Computed values

[r2SCAN] As3 Be2 P1 Si2 in C2: elastic modulus c46 = 0.4 GPa
[r2SCAN+rVV10] As2 Sb1 Se1 Y4 in P2/m, Mössbauer hyperfine parameters of 121Sb: Sb Mössbauer isomer shift with respect to InSb = 1.59 mm/s, Sb Mössbauer quadrupole coupling constant e²qQ = -0.51 mm/s, principal EFG component Vzz at the Sb site = 1.17 ×10²¹ V/m², EFG asymmetry parameter η at the Sb site = 0.08
[r2SCAN] Ba2Sr3Au2 in C2/m: plasma frequency = 2.15 eV, root-mean-square Fermi velocity = 3.21 ×10⁵ m/s, ρ0 × λ = 36.5 ×10⁻¹⁶ Ω m², lowest plasma frequency ωp = 1.99 eV, maximum plasma frequency = 2.25 eV, ρλ product along the best axis = 34.6 ×10⁻¹⁶ Ω m²
[r2SCAN] NaGd2TaO6 in P21/c: shortest Ta–O distance = 1.97 angstrom, shortest Na–O distance = 2.24 angstrom, shortest Gd–O distance = 2.26 angstrom
[r2SCAN shifted to the HSE06 gap] F6 Li1 Tc1 Tl1 in P-31c: long-wavelength refractive index = 1.61, clamped-ion dielectric permittivity ε(∞) = 2.58, index of refraction at 589 nm = 1.63, long-wavelength birefringence = 0.005, refractive-index anisotropy at 589 nm = 0.006, reciprocal dispersive power = 40
[r2SCAN] Al1 Pd1 Pt2 in Fmmm: intensity reflection coefficient at 450 nm = 57 %, intensity reflection coefficient at 550 nm = 64 %, intensity reflection coefficient at 633 nm = 60 %, intensity reflection coefficient at 650 nm = 58 %
[r2SCAN+U] F8 Ni1 Pt2 in C2/m: electron effective mass me* along the c direction = 0.66 m_e, me* (⊥ bc) = 15 m_e
[r2SCAN+rVV10] AgBiTe2 in R-3m: number of 4d electrons per silver atom in filled states = 9.9, occupied Ag 4d band center relative to the Fermi level = -4.24 eV, number of 6s electrons per bismuth atom in filled states = 2.0, occupied Bi 6s band center relative to the Fermi level = -11.07 eV, number of 6p electrons per bismuth atom in filled states = 2.6, number of 5s electrons per tellurium atom in filled states = 1.9
[r2SCAN] Ir1 Mg2 Sc1 in Cmcm, Mössbauer hyperfine parameters of 193Ir: Ir isomer shift relative to Ir metal = 1.96 mm/s
[r2SCAN] Al1 Pt2 Y1 Zn1 in I-4m2: L* = 82, CIELAB a* (+ red, − green) = 4, b* = 22, C*ab = 22
[r2SCAN] La3Mg2Au3Sn in Amm2: electronic DOS at the Fermi energy = 0.54 per eV per atom
[r2SCAN] Al2 Au8 Nb1 in C2/m: cell volume per atom = 17.1 Å3/atom